Simulation summary

With r2SCAN, we obtain for Ca2Cu2Cr2TeS5 [Pm] a V/N of 19 A^3/atom. With TM, we obtain for ordered Mg0.25Hg0.75S [R3m] (+1% uniaxial strain along [1-100]) a V/N of 25 A^3/atom. Calculations on Hf2RuPdP2 [P-4m2] with TPSS yield a CBM effective mass of 0.43 m_e. With r2SCAN, we obtain for Ti8Pb [I4/mmm] a volumetric mass density of 6.060 g/cc, a mean distance to the closest neighbouring atom of 2.825 Å, an a-axis length of 9.076 Å, a c-axis length of 3.926 Å and a mean bond length between the Pb site and its 12 nearest neighbours of 3.009 Å.